Computed values

r2SCAN+rVV10 predicts that BiInSe3 (Cmc21) has an average Bi Bader charge of 1.12 e, an average In Bader charge of 1.17 e and an average Se Bader charge of -0.76 e.